Simulation summary

formula & space group & theory & result \\
\hline
Li$_2$BaSrSb$_2$ & P-3m1, trigonal & r²SCAN & theoretical density 4.443 g/cm^3; mean nearest-neighbour distance 3.052 Å; unit cell dimension a 4.867 Å; lattice parameter c 8.789 Å; mean distance d$_{avg}$ of the 12 nearest atoms from the Sr site 3.453 Å \\
ScTaO$_4$ & I-4m2, tetragonal & HSE & theoretical density 6.112 g/cm^3; mean nearest-neighbour distance 1.986 Å; unit cell dimension a 3.916 Å; lattice parameter c 10.28 Å; mean distance d$_{avg}$ of the 4 nearest atoms from the Sc site 2.049 Å \\
K$_2$Li$_2$TiTe$_4$ & C222, orthorhombic & r²SCAN & theoretical density 3.591 g/cm^3; mean nearest-neighbour distance 2.894 Å; unit cell dimension a 6.505 Å; b-axis length 14.26 Å; lattice parameter c 6.483 Å; mean distance d$_{avg}$ of the 4 nearest atoms from the Ti site 2.612 Å \\
Bi$_2$O$_2$Te & Fmmm, orthorhombic & GGA-PBEsol & theoretical density 9.645 g/cm^3; mean nearest-neighbour distance 2.549 Å; average distance from Te to its 20 nearest neighbors 3.646 Å \\